DFT results

Task: estimate the r²SCAN-D4/SMD//B3LYP-D4 result for the reaction SiF3-OZr(OH)3 + OH⁻ (aqueous Si–O cleavage, Zr silicate cluster model) (3 further explicit waters, etchant at 1 mol/L, an alternative to the lowest path found, associative path) (remark: this method missed its lab check; the metal has fewer neighbors than in many solids, so may react far more easily than its film; the metal may hold too few waters; forms with a further bridge, which can be much lower, were left out).
Answer: Δ‡G at 25 °C (greatest increase from the reactants or any preceding local minimum) 58.4 kJ mol⁻¹

Task: estimate the ωB97M-V/C-PCM//B3LYP-D4 result for the aqueous H2O2 etch step on an oxidized Ge nitride surface (cluster GeF3-NH2, Ge-N bond broken, O-O bond kept) (3 further explicit waters, etchant at 1 mol/L, an alternative to the lowest path found, associative path) (remark: this method missed its lab check; rough, as a constrained structure stands in for a saddle; a structure keeps a stray imaginary mode).
Answer: Δ‡G at 25 °C (greatest increase from the reactants or any preceding local minimum) 87.1 kJ mol⁻¹

Task: estimate the LC-ωPBE-D3(BJ)/SMD//B3LYP-D4 result for the attack of HF(aq) that breaks the Si–N bond of SiF3-NHSiF3 (a cluster representing silicon nitride) (3 further explicit waters, etchant at 1 mol/L, an alternative to the lowest path found, associative path) (remark: this method missed its lab check; ωB97M-V's Si-N barriers are far below those from measured etch rates).
Answer: Δ‡G at 25 °C (greatest increase from the reactants or any preceding local minimum) 32.2 kJ mol⁻¹

Task: estimate the ωB97M-V/SMD//B3LYP-D4 result for solution-phase oxidation of the Si-Si linkage of SiF3-Si(GeH3)3 (a molecular cluster representing SiGe) by CH3C(O)OOH in water (3 further explicit waters, etchant at 1 mol/L, an alternative to the lowest path found, multistep oxidation) (remark: this method missed its lab check).
Answer: Δ‡G at 25 °C (greatest increase from the reactants or any preceding local minimum) 49.9 kJ mol⁻¹

Task: estimate the LC-ωPBE-D3(BJ)/SMD//B3LYP-D4 result for the aqueous cleavage of the Si-O bond of Si(OH)2-O in the ring Si(OH)2O(SiH2O)3 (a cluster model of SiO2) by OH⁻ with N(CH3)4⁺ (3 further explicit waters, etchant at 1 mol/L, its parts already together, associative path) (remark: this method missed its lab check).
Answer: Δ‡G at 25 °C (greatest increase from the reactants or any preceding local minimum) 57.2 kJ mol⁻¹ and log10(k_Eyring/s⁻¹) per bond at 25 °C with 1 mol/L pre-associated etchant 2.8

Task: estimate the PBE0-D3(BJ)/SMD//B3LYP-D4 result for the reaction in water in which peracetic acid oxidizes the Si–Si bond of Si(OH)3–SiH(SiH3)2 (a molecular model of silicon) (3 further explicit waters, etchant at 1 mol/L, multistep oxidation) (remark: this method missed its lab check).
Answer: Δ‡G at 25 °C (greatest increase from the reactants or any preceding local minimum) 67.5 kJ mol⁻¹ and common logarithm of the transition-state theory (TST) rate per bond per second in 1 molar etchant at 25 °C 1.0

Task: estimate the r²SCAN-D4/SMD//B3LYP-D4 result for the aqueous cleavage of the Si-O bond of Si(CH3)(OH)2-OH (a cluster model of a low-k organosilicate) by water (3 further explicit waters, in pure water, an alternative to the lowest path found, associative path) (remark: this method missed its lab check).
Answer: Δ‡G at 25 °C (greatest increase from the reactants or any preceding local minimum) 102.0 kJ mol⁻¹

Q: What does r²SCAN-D4/SMD//B3LYP-D4 give for acid attack by aqueous H3O⁺ on the silicon nitride model cluster SiF3-NHSiH3 with hydrolysis of its Si–N bond (6 further explicit waters, etchant at 1 mol/L, associative path) (remark: this method missed its lab check; ωB97M-V's Si-N barriers are far below those from measured etch rates)?
A: The Δ‡G at 25 °C (greatest increase from the reactants or any preceding local minimum) is 33.0 kJ mol⁻¹ and the common logarithm of the transition-state theory (TST) rate per bond per second in 1 molar etchant at 25 °C is 7.0.

Task: estimate the LC-ωPBE-D3(BJ)/SMD//B3LYP-D4 result for the aqueous oxidation of the Si-H bond of Si-H at a corner of a ten-atom cage cut from silicon and capped with H, as on a (111) face (a cluster model of silicon) by H2O2 (3 further explicit waters, etchant at 1 mol/L, an alternative to the lowest path found, one-step oxidation) (remark: this method missed its lab check).
Answer: Δ‡G at 25 °C (greatest increase from the reactants or any preceding local minimum) 169.8 kJ mol⁻¹

Task: estimate the ωB97M-V/C-PCM//B3LYP-D4 result for F⁻ attack on a Si(OH)2F-OSiH3 cluster representing SiO2 with Si–O bond rupture in aqueous medium (no further explicit waters, etchant at 1 mol/L, associative path) (remark: this method missed its lab check; with so few waters the barrier may be far off).
Answer: Δ‡G at 25 °C (greatest increase from the reactants or any preceding local minimum) 67.7 kJ mol⁻¹ and common logarithm of the transition-state theory (TST) rate per bond per second in 1 molar etchant at 25 °C 0.9

Q: What does LC-ωPBE-D3(BJ)/SMD//B3LYP-D4 give for the aqueous cleavage of the In-N bond of InCl2(H2O)-NHIn(OH)2(H2O) (a cluster model of InN) by HCl (3 further explicit waters, etchant at 1 mol/L, its parts already together, a path on which the metal first binds the new group) (remark: this method missed its lab check; the metal has fewer neighbors than in many solids, so may react far more easily than its film; the metal may hold too few waters; ωB97M-V's barriers on metals are below measured ones; forms with a further bridge, which can be much lower, were left out)?
A: The Δ‡G at 25 °C (greatest increase from the reactants or any preceding local minimum) is 67.3 kJ mol⁻¹ and the log10(k_Eyring/s⁻¹) per bond at 25 °C with 1 mol/L pre-associated etchant is 1.0.

Task: estimate the ωB97M-V/SMD//B3LYP-D4 result for the Si(GeH3)(OH)2-GeH3 + H2O2 reaction in water (Si–Ge bond oxidation, cluster model of SiGe) (6 further explicit waters, etchant at 1 mol/L, multistep oxidation) (remark: this method missed its lab check; ωB97M-V's barriers for Ge and SiGe are far above those from measured etch rates).
Answer: Δ‡G at 25 °C (greatest increase from the reactants or any preceding local minimum) 81.6 kJ mol⁻¹, common logarithm of the transition-state theory (TST) rate per bond per second in 1 molar etchant at 25 °C -1.5 and log_10 of the per-bond second-order Eyring rate constant (M⁻¹ s⁻¹) at 25 °C in the dilute limit -1.5

Q: What does LC-ωPBE-D3(BJ)/SMD//B3LYP-D4 give for H3PO4-induced W–N bond rupture in the oxidized tungsten nitride surface model WO2(OH)-NHWO2OH under aqueous conditions (3 further explicit waters, etchant at 1 mol/L, an alternative to the lowest path found, a path on which the metal first binds the new group) (remark: this method missed its lab check; the metal has fewer neighbors than in many solids, so may react far more easily than its film; the metal may hold too few waters; ωB97M-V's barriers on metals are below measured ones; forms with a further bridge, which can be much lower, were left out)?
A: The Δ‡G at 25 °C (greatest increase from the reactants or any preceding local minimum) is 39.6 kJ mol⁻¹.

Q: What does r²SCAN-D4/SMD//B3LYP-D4 give for neutral aqueous hydrolysis of Sn(OH)–OSnOH (a cluster mimicking SnO) at the Sn–O bond (3 further explicit waters, in pure water, hydrolysis) (remark: this method missed its lab check; rough, as its top isn't a saddle; the metal has fewer neighbors than in many solids, so may react far more easily than its film; the metal may hold too few waters; ωB97M-V's barriers on metals are below measured ones; forms with a further bridge, which can be much lower, were left out)?
A: The Δ‡G at 25 °C (greatest increase from the reactants or any preceding local minimum) is 24.0 kJ mol⁻¹ and the log10 of the per-bond transition state theory rate in s⁻¹ at 25 °C in pure H2O is 8.6.

Task: estimate the PBE0-D3(BJ)/SMD//B3LYP-D4 result for the aqueous SiH(GeH3)(SiH3)-GeH3 + OH⁻ reaction (Si–Ge cleavage, SiGe cluster model) (3 further explicit waters, etchant at 1 mol/L, associative path) (remark: this method missed its lab check; ωB97M-V's barriers for Ge and SiGe are far above those from measured etch rates).
Answer: Δ‡G at 25 °C (greatest increase from the reactants or any preceding local minimum) 56.6 kJ mol⁻¹ and common logarithm of the transition-state theory (TST) rate per bond per second in 1 molar etchant at 25 °C 2.9

Task: estimate the PBE0-D3(BJ)/SMD//B3LYP-D4 result for the aqueous oxidation of the Ge-H bond of GeH2(GeH3)-H (a cluster model of germanium) by H2O2 with NH3 (3 further explicit waters, etchant at 1 mol/L, its parts already together, one-step oxidation) (remark: this method missed its lab check; B3LYP-D4 and ωB97M-V disagree, so the saddle may be misplaced; ωB97M-V's barriers for Ge and SiGe are far above those from measured etch rates).
Answer: Δ‡G at 25 °C (greatest increase from the reactants or any preceding local minimum) 131.4 kJ mol⁻¹ and log10(k_Eyring/s⁻¹) per bond at 25 °C with 1 mol/L pre-associated etchant -10.2